Relaxed structures from a DFT study of N at the coincidence interface of Mo(110) with two sheets of graphene

They can include metastable forms and reference structures, such as a clean host or a free molecule. Learned potentials proposed many of the starting structures, and made any amorphous part.

A periodic cell (C88Mo96N), relaxed in r2SCAN+rVV10 with the first 60 atoms held:
185
Lattice="1.8149 10.2666 0 -9.9819 5.1333 0 1.5356 -0.8638 19.158" pbc="T T T"
C -5.473 10.73 13.515
C -4.086 11.024 13.556
C -4.894 8.398 13.664
C -3.52 8.694 13.7
C -5.863 9.403 13.68
C -3.122 10.023 13.72
C -6.438 11.729 13.681
C -6.036 13.057 13.738
C -4.665 13.352 13.743
C -3.699 12.345 13.768
C -5.284 7.086 13.942
C -6.088 4.4 14.004
C 2.191 6.304 14.019
C -2.564 7.698 13.98
C -7.204 9.109 14.049
C -6.99 14.052 14.034
C -4.173 2.376 14.132
C -4.732 4.732 14.127
C -8.411 5.111 14.133
C -7.046 5.419 14.098
C -4.325 6.07 14.054
C -2.96 6.374 14.087
C -6.639 6.76 14.107
C -1.772 10.313 14.091
C 1.794 4.966 14.169
C 1.209 7.289 14.19
C -7.604 7.77 14.231
C -1.184 7.99 14.183
C 1.611 8.627 14.218
C -0.783 9.33 14.216
C 0.599 0.989 14.321
C -1.795 1.696 14.327
C 0.995 2.318 14.279
C -3.769 3.719 14.279
C -2.386 4.034 14.284
C 0.403 4.657 14.289
C -1.989 5.363 14.285
C -0.193 6.996 14.263
C 0.618 9.624 14.3
C -1.373 11.651 14.26
C -0.797 0.695 14.408
C -1.396 3.029 14.396
C 0.005 3.324 14.389
C -0.593 5.658 14.356
Mo -6.158 7.075 16.447
Mo 1.085 1.962 16.542
Mo -7.962 4.524 16.469
Mo -5.227 4.489 16.457
Mo -2.489 4.467 16.54
Mo -3.43 7.044 16.461
Mo 2.043 7.047 16.482
Mo -0.707 7.073 16.534
Mo -7.042 9.609 16.457
Mo -4.327 9.641 16.536
Mo -1.64 9.649 16.503
Mo 1.114 9.608 16.546
Mo -5.235 12.199 16.531
Mo -2.529 12.222 16.48
Mo -1.604 1.899 16.568
Mo 0.206 4.518 16.552
Mo -0.416 2.792 1.741
Mo -9.498 5.36 1.741
Mo -6.788 5.37 1.73
Mo -4.063 5.368 1.737
Mo -1.328 5.361 1.743
Mo -7.681 7.931 1.722
Mo -4.969 7.936 1.729
Mo -2.233 7.924 1.742
Mo 0.482 7.929 1.735
Mo -8.589 10.499 1.737
Mo -5.875 10.501 1.726
Mo -3.148 10.496 1.738
Mo -0.424 10.498 1.748
Mo -6.78 13.067 1.732
Mo -4.065 13.07 1.738
Mo -3.147 2.795 1.753
Mo -6.782 9.226 3.946
Mo -4.052 9.219 3.942
Mo -4.967 11.796 3.949
Mo -1.322 1.502 3.989
Mo -7.699 4.095 3.98
Mo -4.971 4.088 3.957
Mo -2.236 4.073 3.967
Mo 0.48 4.08 3.956
Mo -8.599 6.646 3.958
Mo -3.149 6.639 3.956
Mo -0.427 6.641 3.964
Mo -5.877 6.656 3.951
Mo -1.332 9.206 3.963
Mo 1.386 9.212 3.963
Mo -7.692 11.79 3.954
Mo -2.236 11.785 3.962
Mo -4.962 7.937 6.144
Mo -5.866 10.514 6.123
Mo -3.144 2.807 6.196
Mo -0.423 2.806 6.21
Mo -1.364 5.346 6.209
Mo -6.774 5.378 6.183
Mo -4.064 5.364 6.176
Mo 1.365 5.369 6.198
Mo -7.691 7.946 6.163
Mo -2.253 7.918 6.179
Mo 0.467 7.916 6.214
Mo -3.141 10.517 6.152
Mo -0.429 10.483 6.192
Mo -6.801 13.06 6.177
Mo -4.052 13.092 6.176
Mo 0.491 0.224 6.3
Mo -1.33 1.475 8.267
Mo -7.713 4.13 8.306
Mo -5.849 6.644 8.346
Mo -6.706 9.25 8.311
Mo -4.084 9.259 8.307
Mo -2.222 11.77 8.348
Mo -4.952 11.852 8.298
N 0.421 0.228 8.448
Mo -2.253 4.035 8.362
Mo -4.941 4.075 8.352
Mo 0.439 4.146 8.42
Mo -0.545 6.571 8.401
Mo -3.157 6.669 8.38
Mo -8.425 6.943 8.421
Mo -1.415 9.227 8.369
Mo -7.64 11.704 8.359
Mo 1.141 8.892 8.539
C -4.994 10.654 10.43
C -5.796 8.021 10.488
C -4.396 8.321 10.516
C -4 9.651 10.531
C -2.607 9.97 10.515
C -6.395 10.358 10.472
C -4.592 11.99 10.524
C -5.588 12.995 10.544
C -7.012 4.066 10.649
C -5.603 4.352 10.649
C -5.198 5.69 10.624
C -6.197 6.687 10.631
C -2.037 7.617 10.646
C -6.793 9.025 10.565
C -1.633 8.963 10.643
C -7.374 11.367 10.634
C -3.195 12.295 10.603
C -4.611 3.367 10.748
C 1.236 5.909 10.682
C -3.806 5.985 10.743
C 0.278 6.93 10.745
C -3.413 7.312 10.66
C -8.178 8.703 10.709
C -2.199 11.31 10.697
C -6.973 12.696 10.667
C 0.825 4.572 10.82
C -1.08 6.6 10.817
C 0.692 8.271 10.828
C -0.267 9.294 10.819
C -7.578 6.384 10.873
C 2.057 8.58 10.903
C -7.971 5.05 10.979
C -2.846 4.986 11.039
C -8.559 7.378 10.983
C -2.671 1.334 11.1
C -3.248 3.659 11.068
C -1.482 5.287 11.107
C 0.653 -0.377 11.167
C -0.518 4.279 11.165
C 0.116 10.602 11.16
C -0.322 0.621 11.323
C 0.07 1.955 11.321
C -2.29 2.658 11.296
C -0.908 2.958 11.379
Mo -6.165 3.217 18.646
Mo -7.051 5.78 18.644
Mo -4.333 5.789 18.636
Mo -5.226 8.354 18.642
Mo 0.211 0.647 18.709
Mo -3.449 3.212 18.681
Mo -0.702 3.215 18.72
Mo 2.045 3.224 18.672
Mo -1.612 5.785 18.698
Mo 1.133 5.792 18.677
Mo -2.513 8.339 18.67
Mo 0.204 8.347 18.681
Mo 2.922 8.357 18.675
Mo -6.144 10.931 18.65
Mo -3.436 10.905 18.662
Mo -0.725 10.905 18.688

A periodic cell (C88Mo96N), relaxed in r2SCAN+rVV10 with the first 60 atoms held:
185
Lattice="1.8149 10.2666 0 -9.9819 5.1333 0 1.5356 -0.8638 19.158" pbc="T T T"
C -5.473 10.73 13.515
C -4.086 11.024 13.556
C -4.894 8.398 13.664
C -3.52 8.694 13.7
C -5.863 9.403 13.68
C -3.122 10.023 13.72
C -6.438 11.729 13.681
C -6.036 13.057 13.738
C -4.665 13.352 13.743
C -3.699 12.345 13.768
C -5.284 7.086 13.942
C -6.088 4.4 14.004
C 2.191 6.304 14.019
C -2.564 7.698 13.98
C -7.204 9.109 14.049
C -6.99 14.052 14.034
C -4.173 2.376 14.132
C -4.732 4.732 14.127
C -8.411 5.111 14.133
C -7.046 5.419 14.098
C -4.325 6.07 14.054
C -2.96 6.374 14.087
C -6.639 6.76 14.107
C -1.772 10.313 14.091
C 1.794 4.966 14.169
C 1.209 7.289 14.19
C -7.604 7.77 14.231
C -1.184 7.99 14.183
C 1.611 8.627 14.218
C -0.783 9.33 14.216
C 0.599 0.989 14.321
C -1.795 1.696 14.327
C 0.995 2.318 14.279
C -3.769 3.719 14.279
C -2.386 4.034 14.284
C 0.403 4.657 14.289
C -1.989 5.363 14.285
C -0.193 6.996 14.263
C 0.618 9.624 14.3
C -1.373 11.651 14.26
C -0.797 0.695 14.408
C -1.396 3.029 14.396
C 0.005 3.324 14.389
C -0.593 5.658 14.356
Mo -6.158 7.075 16.447
Mo 1.085 1.962 16.542
Mo -7.962 4.524 16.469
Mo -5.227 4.489 16.457
Mo -2.489 4.467 16.54
Mo -3.43 7.044 16.461
Mo 2.043 7.047 16.482
Mo -0.707 7.073 16.534
Mo -7.042 9.609 16.457
Mo -4.327 9.641 16.536
Mo -1.64 9.649 16.503
Mo 1.114 9.608 16.546
Mo -5.235 12.199 16.531
Mo -2.529 12.222 16.48
Mo -1.604 1.899 16.568
Mo 0.206 4.518 16.552
Mo -3.151 2.795 1.74
Mo -0.414 2.795 1.743
Mo -9.491 5.362 1.731
Mo -6.781 5.368 1.731
Mo -4.055 5.366 1.737
Mo -7.683 7.93 1.736
Mo -4.964 7.928 1.732
Mo -2.231 7.92 1.748
Mo 0.489 7.934 1.734
Mo -8.588 10.497 1.739
Mo -5.873 10.494 1.722
Mo -3.148 10.487 1.741
Mo -0.425 10.498 1.747
Mo -6.779 13.064 1.726
Mo -4.058 13.063 1.738
Mo -1.321 5.359 1.755
Mo -4.967 11.772 3.938
Mo -1.325 1.518 3.959
Mo -7.684 4.091 3.95
Mo -4.957 4.074 3.956
Mo -2.229 4.081 3.968
Mo 0.477 4.091 3.991
Mo -5.86 6.642 3.955
Mo -3.131 6.635 3.984
Mo -0.421 6.649 3.972
Mo -8.594 6.659 3.967
Mo -6.783 9.207 3.955
Mo -4.051 9.2 3.951
Mo -1.323 9.205 3.963
Mo 1.394 9.226 3.954
Mo -7.684 11.786 3.952
Mo -2.235 11.77 3.957
Mo -5.875 10.478 6.149
Mo -3.153 10.478 6.138
Mo -6.773 13.068 6.148
Mo -4.054 13.058 6.137
Mo 0.506 0.259 6.194
Mo -3.136 2.778 6.18
Mo -0.417 2.787 6.228
Mo -6.776 5.37 6.164
Mo -4.052 5.354 6.19
Mo 1.388 5.373 6.18
Mo -7.682 7.925 6.194
Mo -4.962 7.91 6.18
Mo -2.225 7.938 6.204
Mo 0.49 7.959 6.194
Mo -0.415 10.499 6.213
Mo -1.336 5.373 6.312
Mo -7.665 4.055 8.33
Mo -4.996 4.077 8.344
Mo 0.468 4.134 8.27
Mo -5.868 6.64 8.334
Mo -3.123 6.603 8.312
Mo -4.069 9.142 8.326
Mo -6.813 9.221 8.327
Mo -4.955 11.735 8.299
Mo -7.633 11.789 8.345
Mo -2.341 11.752 8.328
Mo -1.282 1.472 8.438
Mo -8.572 6.685 8.434
Mo -1.362 9.315 8.397
Mo 1.519 9.278 8.359
Mo -2.42 3.778 8.458
N -1.295 5.37 8.507
Mo -0.196 6.977 8.482
C -5.226 2.721 10.489
C -5.821 5.053 10.55
C -4.211 10.353 10.462
C -2.817 10.648 10.533
C -6.601 11.04 10.513
C -5.207 11.358 10.519
C -4.809 12.685 10.498
C -7.183 13.386 10.526
C -4.828 4.053 10.633
C -7.217 4.753 10.602
C -5.419 6.392 10.634
C -6.013 8.72 10.6
C -4.613 9.018 10.556
C -7.583 12.039 10.614
C -2.422 11.982 10.596
C -5.798 13.694 10.573
C -2.86 2.042 10.709
C -6.414 7.381 10.666
C -3.627 8.017 10.705
C 0.465 8.929 10.702
C 1.829 9.262 10.68
C -1.853 9.634 10.722
C -7.01 9.702 10.678
C -0.49 9.955 10.723
C 0.418 0.328 10.829
C -1.894 1.026 10.793
C -8.196 5.762 10.78
C 1.032 6.587 10.848
C -4.021 6.684 10.759
C -3.453 4.361 10.879
C -7.8 7.09 10.857
C 0.061 7.594 10.874
C -2.259 8.312 10.874
C -0.54 1.341 10.985
C -2.47 3.367 10.971
C -3.066 5.693 11.042
C 1.619 4.278 11.051
C -1.304 7.305 11.067
C 1.226 2.952 11.156
C 0.651 5.278 11.174
C -0.144 2.652 11.271
C -1.116 3.654 11.306
C -1.704 5.986 11.258
C -0.722 4.987 11.355
Mo -6.162 3.214 18.645
Mo -7.05 5.779 18.641
Mo -4.333 5.791 18.638
Mo -5.224 8.353 18.641
Mo 0.213 0.648 18.708
Mo -3.448 3.213 18.68
Mo -0.698 3.216 18.723
Mo 2.047 3.224 18.673
Mo -1.61 5.78 18.7
Mo 1.133 5.791 18.678
Mo -2.512 8.335 18.67
Mo 0.204 8.345 18.68
Mo 2.921 8.355 18.674
Mo -6.143 10.929 18.651
Mo -3.435 10.902 18.663
Mo -0.722 10.904 18.689

A periodic cell (C88Mo96N), relaxed in r2SCAN+rVV10 with the first 60 atoms held:
185
Lattice="1.8149 10.2666 0 -9.9819 5.1333 0 1.5356 -0.8638 19.158" pbc="T T T"
C -5.473 10.73 13.515
C -4.086 11.024 13.556
C -4.894 8.398 13.664
C -3.52 8.694 13.7
C -5.863 9.403 13.68
C -3.122 10.023 13.72
C -6.438 11.729 13.681
C -6.036 13.057 13.738
C -4.665 13.352 13.743
C -3.699 12.345 13.768
C -5.284 7.086 13.942
C -6.088 4.4 14.004
C 2.191 6.304 14.019
C -2.564 7.698 13.98
C -7.204 9.109 14.049
C -6.99 14.052 14.034
C -4.173 2.376 14.132
C -4.732 4.732 14.127
C -8.411 5.111 14.133
C -7.046 5.419 14.098
C -4.325 6.07 14.054
C -2.96 6.374 14.087
C -6.639 6.76 14.107
C -1.772 10.313 14.091
C 1.794 4.966 14.169
C 1.209 7.289 14.19
C -7.604 7.77 14.231
C -1.184 7.99 14.183
C 1.611 8.627 14.218
C -0.783 9.33 14.216
C 0.599 0.989 14.321
C -1.795 1.696 14.327
C 0.995 2.318 14.279
C -3.769 3.719 14.279
C -2.386 4.034 14.284
C 0.403 4.657 14.289
C -1.989 5.363 14.285
C -0.193 6.996 14.263
C 0.618 9.624 14.3
C -1.373 11.651 14.26
C -0.797 0.695 14.408
C -1.396 3.029 14.396
C 0.005 3.324 14.389
C -0.593 5.658 14.356
Mo -6.158 7.075 16.447
Mo 1.085 1.962 16.542
Mo -7.962 4.524 16.469
Mo -5.227 4.489 16.457
Mo -2.489 4.467 16.54
Mo -3.43 7.044 16.461
Mo 2.043 7.047 16.482
Mo -0.707 7.073 16.534
Mo -7.042 9.609 16.457
Mo -4.327 9.641 16.536
Mo -1.64 9.649 16.503
Mo 1.114 9.608 16.546
Mo -5.235 12.199 16.531
Mo -2.529 12.222 16.48
Mo -1.604 1.899 16.568
Mo 0.206 4.518 16.552
Mo -3.149 2.801 1.744
Mo -0.412 2.803 1.733
Mo -9.49 5.369 1.724
Mo -6.784 5.377 1.726
Mo -4.057 5.376 1.736
Mo -1.324 5.37 1.735
Mo -7.678 7.94 1.726
Mo -4.962 7.942 1.729
Mo -2.226 7.931 1.747
Mo 0.489 7.938 1.743
Mo -8.584 10.51 1.74
Mo -5.871 10.506 1.732
Mo -3.141 10.495 1.746
Mo -0.421 10.503 1.744
Mo -6.775 13.07 1.732
Mo -4.059 13.07 1.733
Mo -7.678 4.099 3.949
Mo -4.965 4.088 3.946
Mo -8.587 6.675 3.946
Mo -5.867 6.666 3.944
Mo -1.323 1.522 3.955
Mo -2.235 4.083 3.951
Mo 0.486 4.101 3.956
Mo -3.144 6.647 3.961
Mo -0.418 6.659 3.974
Mo -6.776 9.238 3.957
Mo -4.041 9.219 3.956
Mo -1.311 9.208 3.989
Mo 1.394 9.224 3.957
Mo -7.693 11.808 3.981
Mo -4.959 11.79 3.953
Mo -2.232 11.78 3.959
Mo 0.518 0.274 6.169
Mo -3.163 2.808 6.168
Mo -0.422 2.829 6.196
Mo -6.77 5.383 6.159
Mo -4.075 5.371 6.164
Mo -1.356 5.352 6.202
Mo 1.38 5.374 6.202
Mo -4.967 7.945 6.159
Mo -2.244 7.919 6.2
Mo -7.677 7.961 6.162
Mo -5.869 10.522 6.155
Mo -3.11 10.503 6.18
Mo -0.392 10.54 6.202
Mo -6.761 13.089 6.167
Mo -4.035 13.075 6.168
Mo 0.491 7.956 6.312
Mo -1.357 1.606 8.315
Mo -2.322 4.007 8.321
Mo -7.634 4.125 8.329
Mo -5.891 6.638 8.341
Mo -1.302 9.146 8.334
Mo -4.053 9.221 8.296
Mo -6.767 9.308 8.348
Mo -4.949 11.794 8.279
Mo -7.715 11.877 8.316
Mo -4.944 4.041 8.378
Mo 0.52 4.094 8.389
Mo -3.223 6.645 8.394
Mo -8.544 6.802 8.364
N 0.488 7.972 8.439
Mo 1.653 9.558 8.405
Mo -2.218 11.706 8.392
Mo -0.676 6.381 8.457
C -4.986 10.252 10.428
C -5.78 7.622 10.532
C -4.377 7.909 10.467
C -3.983 9.255 10.515
C -4.587 11.598 10.522
C -5.585 12.587 10.539
C -6.988 3.661 10.596
C -5.585 3.957 10.639
C -5.181 5.288 10.616
C -7.575 5.995 10.601
C -6.177 6.296 10.603
C -6.776 8.629 10.596
C -2.591 9.562 10.583
C -6.379 9.953 10.567
C -3.189 11.894 10.644
C -7.976 4.649 10.666
C -3.398 6.907 10.678
C -2.016 7.208 10.706
C -8.17 8.327 10.668
C -7.369 10.958 10.713
C -6.979 12.286 10.7
C -4.593 2.961 10.758
C -3.793 5.578 10.761
C -8.565 6.984 10.76
C -1.613 8.563 10.762
C -2.203 10.903 10.77
C 0.846 4.19 10.929
C 2.439 9.482 10.881
C 1.258 5.517 10.957
C -1.065 6.207 10.991
C 2.048 8.153 10.989
C -0.337 0.221 11.096
C 0.064 1.553 11.076
C -3.243 3.256 11.095
C -2.839 4.58 11.056
C 0.3 6.528 11.086
C -0.281 8.862 11.116
C -0.863 11.196 11.132
C -0.504 3.877 11.206
C -1.472 4.884 11.16
C 0.695 7.855 11.172
C 0.107 10.187 11.212
C -2.281 2.252 11.261
C -0.897 2.55 11.286
Mo -6.163 3.216 18.645
Mo -7.05 5.782 18.64
Mo -4.332 5.794 18.635
Mo -5.223 8.359 18.64
Mo 0.211 0.652 18.706
Mo -3.448 3.216 18.679
Mo -0.699 3.221 18.72
Mo 2.049 3.228 18.67
Mo -1.61 5.789 18.697
Mo 1.135 5.795 18.677
Mo -2.512 8.341 18.67
Mo 0.205 8.348 18.682
Mo 2.923 8.358 18.675
Mo -6.142 10.934 18.652
Mo -3.434 10.906 18.664
Mo -0.724 10.905 18.686

A periodic cell (C88Mo95N), relaxed in r2SCAN+rVV10 with the first 60 atoms held:
184
Lattice="1.8149 10.2666 0 -9.9819 5.1333 0 1.5356 -0.8638 19.158" pbc="T T T"
C -5.473 10.73 13.515
C -4.086 11.024 13.556
C -4.894 8.398 13.664
C -3.52 8.694 13.7
C -5.863 9.403 13.68
C -3.122 10.023 13.72
C -6.438 11.729 13.681
C -6.036 13.057 13.738
C -4.665 13.352 13.743
C -3.699 12.345 13.768
C -5.284 7.086 13.942
C -6.088 4.4 14.004
C 2.191 6.304 14.019
C -2.564 7.698 13.98
C -7.204 9.109 14.049
C -6.99 14.052 14.034
C -4.173 2.376 14.132
C -4.732 4.732 14.127
C -8.411 5.111 14.133
C -7.046 5.419 14.098
C -4.325 6.07 14.054
C -2.96 6.374 14.087
C -6.639 6.76 14.107
C -1.772 10.313 14.091
C 1.794 4.966 14.169
C 1.209 7.289 14.19
C -7.604 7.77 14.231
C -1.184 7.99 14.183
C 1.611 8.627 14.218
C -0.783 9.33 14.216
C 0.599 0.989 14.321
C -1.795 1.696 14.327
C 0.995 2.318 14.279
C -3.769 3.719 14.279
C -2.386 4.034 14.284
C 0.403 4.657 14.289
C -1.989 5.363 14.285
C -0.193 6.996 14.263
C 0.618 9.624 14.3
C -1.373 11.651 14.26
C -0.797 0.695 14.408
C -1.396 3.029 14.396
C 0.005 3.324 14.389
C -0.593 5.658 14.356
Mo -6.158 7.075 16.447
Mo 1.085 1.962 16.542
Mo -7.962 4.524 16.469
Mo -5.227 4.489 16.457
Mo -2.489 4.467 16.54
Mo -3.43 7.044 16.461
Mo 2.043 7.047 16.482
Mo -0.707 7.073 16.534
Mo -7.042 9.609 16.457
Mo -4.327 9.641 16.536
Mo -1.64 9.649 16.503
Mo 1.114 9.608 16.546
Mo -5.235 12.199 16.531
Mo -2.529 12.222 16.48
Mo -1.604 1.899 16.568
Mo 0.206 4.518 16.552
Mo -9.487 5.362 1.739
Mo -6.766 5.365 1.736
Mo -7.663 7.921 1.74
Mo -4.951 7.934 1.744
Mo 0.479 7.94 1.744
Mo -8.576 10.492 1.738
Mo -5.862 10.495 1.734
Mo -6.77 13.066 1.736
Mo -4.049 13.066 1.743
Mo -3.147 2.8 1.755
Mo -0.409 2.794 1.752
Mo -4.052 5.372 1.756
Mo -1.32 5.367 1.76
Mo -2.232 7.929 1.764
Mo -3.14 10.49 1.756
Mo -0.425 10.499 1.757
Mo -7.698 11.8 3.924
Mo -1.324 1.521 3.976
Mo -7.66 4.088 3.959
Mo -4.941 4.079 3.987
Mo -2.233 4.077 3.983
Mo 0.496 4.086 3.973
Mo -0.411 6.643 3.978
Mo -8.569 6.65 3.966
Mo -5.834 6.653 3.995
Mo -3.137 6.658 4.004
Mo -6.76 9.197 3.963
Mo -4.045 9.21 3.991
Mo -1.33 9.218 4.004
Mo 1.398 9.222 3.966
Mo -4.932 11.782 3.955
Mo -2.232 11.763 3.994
Mo -5.952 10.582 6.054
Mo 0.516 0.242 6.17
Mo -3.116 2.792 6.223
Mo -0.378 2.793 6.191
Mo 1.391 5.341 6.209
Mo -6.751 5.374 6.183
Mo -4.045 5.356 6.228
Mo -1.332 5.354 6.226
Mo -7.646 7.927 6.21
Mo -2.193 7.897 6.244
Mo 0.5 7.919 6.178
Mo -0.409 10.515 6.226
Mo -4.016 13.05 6.201
Mo -6.748 13.078 6.161
Mo -4.87 7.944 6.333
Mo -3.158 10.439 6.337
N -4.774 9.723 7.478
Mo -7.659 4.025 8.324
Mo -2.197 4.09 8.287
Mo 1.431 9.226 8.287
Mo -7.649 11.76 8.295
Mo -1.248 1.524 8.393
Mo -4.975 4.022 8.366
Mo 0.503 4.119 8.404
Mo -5.886 6.499 8.37
Mo -8.595 6.674 8.391
Mo -0.375 6.663 8.402
Mo -6.547 9.145 8.391
Mo -1.214 9.248 8.385
Mo -4.893 11.605 8.411
Mo -2.106 11.877 8.46
Mo -3.137 6.593 8.591
C -5.17 9.023 10.303
C -4.172 8.009 10.41
C -2.808 8.315 10.411
C -2.399 9.657 10.368
C -4.746 10.372 10.393
C -3.379 10.692 10.389
C 2.302 8.27 10.475
C -5.719 11.377 10.541
C -0.109 0.351 10.572
C -7.713 4.765 10.621
C -8.703 5.775 10.626
C 0.509 6.622 10.647
C 1.898 6.928 10.578
C -1.84 7.291 10.626
C -6.931 7.397 10.579
C -0.463 7.617 10.609
C -6.528 8.739 10.598
C -0.068 8.963 10.562
C 1.317 9.271 10.562
C -7.513 9.73 10.575
C -1.041 9.961 10.597
C -7.107 11.074 10.557
C -5.298 12.704 10.566
C -6.292 13.711 10.557
C 1.08 4.297 10.728
C -6.33 5.061 10.672
C -5.947 6.401 10.674
C -4.559 6.693 10.656
C -8.317 7.101 10.691
C -0.639 11.312 10.706
C -2.962 11.994 10.735
C -1.083 1.35 10.79
C 0.678 2.971 10.817
C 0.089 5.29 10.791
C -3.933 13.007 10.755
C -3.425 2.038 10.929
C -5.349 4.061 10.854
C -0.686 2.672 11.011
C -3.6 5.702 10.988
C -2.232 6.003 11.006
C -3.995 4.369 11.103
C -1.256 5.002 11.138
C -3.03 3.361 11.192
C -1.654 3.671 11.208
Mo -6.16 3.217 18.649
Mo -7.046 5.781 18.648
Mo -4.327 5.792 18.642
Mo -5.219 8.354 18.644
Mo 0.213 0.648 18.713
Mo -3.444 3.211 18.684
Mo -0.698 3.216 18.727
Mo 2.05 3.224 18.676
Mo -1.607 5.782 18.707
Mo 1.134 5.792 18.682
Mo -2.509 8.337 18.679
Mo 0.204 8.345 18.687
Mo 2.925 8.356 18.674
Mo -6.141 10.931 18.658
Mo -3.429 10.904 18.668
Mo -0.72 10.903 18.692

A slab (C88Mo96N), relaxed in r2SCAN+rVV10 with the first 60 atoms held:
185
Lattice="1.8149 10.2666 0 -9.9819 5.1333 0 0 0 30.06" pbc="T T F"
C -5.473 10.73 9.573
C -4.086 11.024 9.614
C -4.894 8.398 9.722
C -5.863 9.403 9.737
C -6.438 11.729 9.739
C -3.52 8.694 9.757
C -3.122 10.023 9.778
C -3.699 12.345 9.825
C -6.036 13.057 9.795
C -4.665 13.352 9.801
C -5.284 7.086 10
C -2.564 7.698 10.038
C -6.088 4.4 10.061
C -4.325 6.07 10.112
C -2.96 6.374 10.145
C -7.204 9.109 10.107
C -1.772 10.313 10.148
C -7.791 11.437 10.077
C -6.99 14.052 10.092
C -4.173 2.376 10.19
C -4.732 4.732 10.185
C -8.411 5.111 10.191
C -7.046 5.419 10.156
C -6.639 6.76 10.165
C 1.209 7.289 10.248
C -1.184 7.99 10.241
C -8.188 10.099 10.226
C -3.769 3.719 10.337
C -2.386 4.034 10.342
C 0.403 4.657 10.347
C -1.989 5.363 10.343
C -0.193 6.996 10.321
C -8.987 7.451 10.337
C -7.604 7.77 10.289
C -0.783 9.33 10.274
C -1.373 11.651 10.318
C -8.371 13.76 10.276
C -1.795 1.696 10.385
C 0.005 3.324 10.447
C -0.593 5.658 10.414
C -9.383 6.122 10.379
C 0.618 9.624 10.358
C -0.797 0.695 10.466
C -1.396 3.029 10.454
Mo -7.962 4.524 12.526
Mo -5.227 4.489 12.514
Mo -3.43 7.044 12.519
Mo -6.158 7.075 12.505
Mo -7.042 9.609 12.515
Mo -7.939 12.18 12.54
Mo -2.529 12.222 12.537
Mo -1.604 1.899 12.626
Mo -2.489 4.467 12.597
Mo 0.206 4.518 12.61
Mo -8.897 7.095 12.6
Mo -0.707 7.073 12.592
Mo -4.327 9.641 12.594
Mo -1.64 9.649 12.56
Mo 1.114 9.608 12.603
Mo -5.235 12.199 12.588
C -4.81 8.818 6.543
C -4.407 10.148 6.467
C -3.032 10.457 6.536
C -6.763 10.848 6.536
C -5.388 11.156 6.472
C -3.831 7.814 6.635
C -2.457 8.12 6.629
C -2.054 9.45 6.599
C -7.163 9.521 6.649
C -7.74 11.855 6.606
C -4.985 12.485 6.559
C 0.871 6.414 6.709
C -1.48 7.115 6.734
C -0.107 7.421 6.709
C -6.182 8.515 6.652
C 0.295 8.75 6.718
C -0.684 9.757 6.717
C -2.632 11.783 6.658
C -3.612 12.789 6.664
C -7.337 13.184 6.65
C -5.963 13.489 6.657
C -3.081 1.82 6.836
C -5.028 3.846 6.812
C -7.378 4.547 6.799
C -6.006 4.854 6.831
C 0.471 5.089 6.829
C -5.604 6.184 6.825
C -4.231 6.491 6.783
C -6.581 7.192 6.805
C -8.529 9.217 6.824
C -0.285 11.081 6.846
C -8.314 14.189 6.757
C -3.658 4.154 6.911
C -0.901 4.785 6.933
C -9.729 5.247 6.884
C -3.255 5.485 6.88
C -8.354 5.553 6.894
C -1.881 5.79 6.863
C -7.952 6.884 6.911
C -8.93 7.891 6.946
C -0.727 1.119 6.951
C -0.323 2.449 7.008
C -2.68 3.147 6.951
C -1.304 3.456 7.005
Mo -6.165 3.214 14.708
Mo -3.447 3.213 14.739
Mo -7.05 5.779 14.702
Mo -4.335 5.788 14.698
Mo -2.514 8.336 14.731
Mo 0.205 8.344 14.741
Mo -7.936 8.355 14.734
Mo -5.223 8.353 14.701
Mo -8.846 10.924 14.734
Mo -6.143 10.928 14.714
Mo -3.433 10.903 14.723
Mo -0.723 10.903 14.747
Mo -7.059 13.489 14.732
Mo -0.7 3.216 14.78
Mo -9.771 5.78 14.769
Mo -1.61 5.783 14.761
Mo -5.235 12.201 16.948
Mo -1.616 1.933 16.972
Mo -7.956 4.496 16.961
Mo -5.244 4.504 16.955
Mo -2.528 4.5 16.963
Mo 0.213 4.497 16.971
Mo -8.861 7.063 16.966
Mo -6.143 7.061 16.956
Mo -3.431 7.068 16.952
Mo -0.701 7.057 16.961
Mo -7.047 9.63 16.961
Mo -4.337 9.63 16.951
Mo -1.612 9.626 16.965
Mo 1.109 9.633 16.971
Mo -7.957 12.201 16.967
Mo -2.527 12.2 16.961
Mo -6.149 3.215 19.191
Mo -3.426 3.217 19.19
Mo -0.7 3.214 19.193
Mo -9.779 5.781 19.188
Mo -7.056 5.782 19.198
Mo -4.336 5.781 19.187
Mo -1.608 5.784 19.188
Mo -7.957 8.349 19.191
Mo -5.235 8.341 19.186
Mo -2.519 8.348 19.185
Mo 0.211 8.353 19.2
Mo -8.872 10.917 19.19
Mo -6.148 10.908 19.194
Mo -3.428 10.916 19.184
Mo -0.711 10.921 19.191
Mo -7.048 13.477 19.184
Mo -1.609 1.926 21.437
Mo -7.971 4.499 21.438
Mo -5.242 4.495 21.416
Mo -2.521 4.501 21.414
Mo 0.213 4.503 21.437
Mo -8.873 7.067 21.43
Mo -6.15 7.068 21.438
Mo -3.422 7.06 21.418
Mo -0.706 7.069 21.422
Mo -7.052 9.645 21.399
Mo -4.335 9.626 21.42
Mo -1.613 9.636 21.422
Mo 1.098 9.626 21.4
Mo -7.961 12.198 21.432
Mo -5.237 12.195 21.419
Mo -2.523 12.197 21.419
Mo -5.245 8.345 23.529
Mo 0.199 8.389 23.545
Mo -6.158 10.882 23.549
Mo -3.447 10.907 23.55
Mo -7.05 13.478 23.528
Mo -6.138 3.19 23.569
Mo -3.435 3.218 23.563
Mo -0.799 3.285 23.555
Mo -6.967 5.714 23.618
Mo -9.753 5.802 23.637
Mo -4.31 5.775 23.564
Mo -1.609 5.802 23.566
Mo -7.981 8.322 23.636
Mo -2.504 8.356 23.553
Mo -8.873 10.924 23.553
Mo -0.702 10.922 23.559
N -8.414 6.745 24.694
